Task: estimate the MACE-MPA-0+D3(BJ) (machine-learned potential) result for Al2TeSe (R3m, No. 160).
Answer: heat of formation -0.45 eV atom⁻¹

Q: What does rev-vdW-DF2 give for Cu3GeO4 (Cm, No. 8)?
A: The heat of formation is -0.71 eV atom⁻¹.